Calculated properties

## PtLi2Sb (#216)
GGA-PBE results
theoretical band gap Eg: 0.0 eV

## NiTiGe2Si2 (#5)
PET-OMat-S (machine-learned potential) results
heat of formation: -0.1 eV per atom

## Zn7CdS6Te2 (#156), +1% (11-20) biaxial strain
GGA-PBEsol results
volume: 22 Å³ per atom

## CoRu (#156), uniaxial [0001] strain of +1.6%, laterally clamped
GGA-PBEsol results
mean distance to the closest neighbouring atom: 2.515 Å
minimum first-shell distance around Co: 2.449 Å
first-shell Co bond distance (max.): 2.616 Å

## NbTaC (#156)
PW91 results
remark: doubtful
avg. Fermi velocity vF: 3.092 10⁵ m/s

## MoWO2S2 (#187), -1% (0001) biaxial strain
PBE+D3(BJ) results
volume: 14 Å³ per atom

## ReSO6 (#139), P = 7.5 GPa
GGA-PBEsol results
a-axis lattice constant: 4.913 Å
lattice constant c: 14.03 Å
ρ_calc: 6.163 g/cc
mean distance to the closest neighbouring atom: 1.650 Å
mean Re-site bond distance (CN = 6): 1.867 Å

## In5N2As3 (#5), -1.5% equibiaxial strain in (001), other strain components zero
LAK results
E_strain: 6.772 meV per atom
average in-plane normal stress (+ tensile, − compressive): -2.792 GPa

## BaPbNb2O6 (P4/mmm), P4/mmm order with 33% unlike pairs
GGA-PBEsol results
volume: 13 Å³ per atom

## InScLa2O6 (#225)
GGA-PBEsol results
electron effective mass m*: 0.70 m0

## InY3N4 (#166), -1.6% strain applied along the [0001] axis
LDA results
E_strain: 3.253 meV per atom
uniaxial tensile stress (negative in compression): -4.651 GPa

## rhombohedral AlF3, P = 2 GPa
GGA-PBE results
dilatation ΔV/V: -5.352 %

## NiAs-type SnAu, [0001], [11-20] shear strain component = +3%
GGA-PBE results
remark: doubtful: the differences between the cells may be largely numerical noise or rounding; without LO-TO splitting
highest optical phonon frequency at Γ: 152 cm⁻¹

## NiPt2IrSi4 (#6)
r²SCAN results
volume: 14 Å³ per atom

## Ta2NbZrSi2 (#38), P = 6 GPa
LDA results
volume: 16 Å³ per atom

## AlIn2Sc2BN6 (#8)
PET-OMat-S (machine-learned potential) results
lowest optical phonon frequency at Γ (imaginary shown as negative): -42.63 cm⁻¹

## MoW2Si6 (#12), -1% (001) biaxial strain
GGA-PBEsol results
first-shell W bond distance (max.): 2.618 Å
out-of-plane strain normal to (001): 0.367 %

## Hf2CN (#12), R-3m ordering
revTPSS results
remark: doubtful: it includes the strain energy of another functional's geometry
energy relative to the C2/m ordering: -6.821 meV per atom

## Ag2Mo5 (#69)
EAM (force field) results
volume: 16 Å³ per atom

## ZnCdSSe (#160)
GGA-PBE results
polycrystalline shear modulus in the Voigt-Reuss-Hill approximation: 21.42 GPa
VRH Young's modulus: 56.90 GPa
elastic stiffness coefficient c11: 88.08 GPa
elastic stiffness coefficient c12: 39.82 GPa
elastic stiffness coefficient c13: 35.29 GPa

## Ti3WC4 (#166), -0.8% (10-10) biaxial strain
GGA-PBEsol results
D(E) averaged from about 0.2 eV below to about 0.2 eV above EF: 0.271 states/eV per atom
E_strain: 2.622 meV per atom
average in-plane normal stress (+ tensile, − compressive): -5.208 GPa

## Zn2Si (#227)
PET-MAD-S 1.6 (machine-learned potential) results
lowest optical phonon frequency at Γ (imaginary shown as negative): -121.1 cm⁻¹

## SnPb4Se5 (#139), +1.5% (001) biaxial strain
GFN1-xTB (tight binding) results
E_strain: 10.03 meV per atom
average in-plane normal stress (+ tensile, − compressive): 4.077 GPa

## GaAl5P6 (P3m1)
HSE06@PBE results
theoretical smallest valence-to-conduction band gap at the same k-point: 3.054 eV